When the (110) surface of ZrTi2C3 (space group I4/mmm) (8.9 Å film) is calculated with HSE, the work function is 4.2 eV.
We ran r²SCAN-L on a neutral vacant Nb site in Ta2NbVN4 (space group No. 25) (32 atoms per supercell, pure elements as reference) (remark: doubtful: it includes the strain energy of another functional's geometry) and found that its defect formation energy is 3.9 eV.
When Sn2Ge3C (space group No. 8) is calculated with GGA-PBEsol, the density of states within about 0.4 eV of the Fermi level is 0.088 states/eV per atom.
When HfIrGe (space group No. 186) is calculated with HSE, the density of states within about 0.4 eV of the Fermi level is 0.444 states/eV per atom.
We ran HSE on Ge2Si (space group No. 20) and found that its theoretical widest gap near the Fermi level is 1.294 eV and its theoretical gap between filled and empty levels is 1.294 eV.
When a neutral vacant As site in La2AsTe (space group No. 166) (28 atoms per supercell, pure elements as reference) is calculated with r²SCAN+D3(BJ)-ATM, the defect formation energy is 4.7 eV.
When Ir4NbSn7 (space group No. 71) (closely spaced dopants) is calculated with HSE, the density of states within about 0.4 eV of the Fermi level is 0.296 states/eV per atom.
We ran vdW-DF-cx on B2 RhIn and found that its density of states within about 0.4 eV of the Fermi level is 0.515 states/eV per atom.
When neutral antisite Pd on the Sc sublattice (site 2 of 2) in Sc3Pd12Sb (space group No. 123) (simulation box of 32 atoms) is calculated with r²SCAN+D3(BJ)-ATM, the density of states within about 0.4 eV of the Fermi level is 0.611 states/eV per atom.
We ran r²SCAN+D3(BJ)-ATM on the Ca3Mg2In3(010) surface (space group No. 71) (7.4 Å thin film) and found that its theoretical band gap is 0.0 eV.
When N substituting for O (site 5 of 5) in Co2B2O5 (space group No. 2) (substituted fraction x = 1/20) is calculated with r²SCAN, the net spin moment of the cell is 25 μB and the largest spin moment on one atom is 2.740 μB.
When Cd4ZnSe3S2 (space group C2) is calculated with PBEsol+D3(BJ), the theoretical band gap is 0.7 eV.